DFT results

| Compound | Space group | Theory | Result |
|---|---|---|---|
| LiAgFeNbO<sub>5</sub> | C2 | r2SCAN | computed E<sub>gap</sub> 1.50 eV |
| Cs<sub>3</sub>SI | Pnma | r2SCAN | ρ 3.37 g cm⁻³; energy relative to the most stable decomposition products 55 meV per atom; atomisation energy per atom 2.65 eV/atom |